Calculations on the gold rhodium sulfide AuRhS2 (space group P2/c) with MACE-MPA-0 (machine-learned potential) yield a formation energy of -0.3 eV/atom.
Calculations on ZrSnGe2O8 (space group Cmmm) (2/2 superlattice) with MACE-MPA-0 (machine-learned potential) yield a formation energy of -2.1 eV/atom.
Calculations on intermetallic BaLiAgGa (space group P2/m) (1/1 superlattice) with r²SCAN yield a formation energy of -0.3 eV/atom.
With r²SCAN, we obtain for intermetallic PtAuIn3 (space group P2/m) (1/1 superlattice) a formation energy of -0.4 eV/atom.
With SevenNet-0 (machine-learned potential), we obtain for phi-AgIn2 (space group I4/mcm) a formation energy of 0.0 eV/atom.
Calculations on antiperovskite Ba3SnO (space group Pm-3m) with BEEF-vdW yield a formation energy of -1.5 eV/atom.
With HSE, we obtain for intermetallic WCo4Pt (space group F-43m) a formation energy of -0.1 eV/atom.
With MACE-MPA-0 (machine-learned potential), we obtain for MoWV8 (space group P4/m) (1 + 1 superlattice) a formation energy of 0.0 eV/atom.
Calculations on MoTe2F (space group R-3m) with HSE (remark: doubtful: it includes the strain energy of another functional's geometry) yield a formation energy of -0.3 eV/atom.
Calculations on nickel digermanide (space group Pnnm) with HSE yield a formation energy of -0.1 eV/atom.
With LAK, we obtain for Mg2Cd4S4TeSe (space group Cm) (remark: doubtful: it includes the strain energy of another functional's geometry) a formation energy of -1.0 eV/atom.
With r²SCAN, we obtain for Sc2VPO8 (space group P2/c) (2/2 superlattice) a formation energy of -3.2 eV/atom.
With r²SCAN, we obtain for intermetallic La4Pd4CuAg (space group Pmma) (2/2 superlattice) a formation energy of -0.7 eV/atom.
Calculations on ordered CaAlGaSn0.5Ge0.5 (space group Cmmm) (1/1 superlattice) with PET-OMAD-S (machine-learned potential) yield a formation energy of -0.3 eV/atom.
With GGA-PBEsol, we obtain for CaNiSnGe2 (space group I4mm) a formation energy of -0.4 eV/atom.
With LAK, we obtain for ordered InAs0.5P0.5 (space group Cm) a formation energy of -0.4 eV/atom.